First-principles data

- tetragonal LuRh$_{2}$Ge$_{2}$ in I4/mmm, element: Lu: r2SCAN, harmonic root-mean-square displacement of Lu along one axis at 298 K by r2SCAN 0.092 Å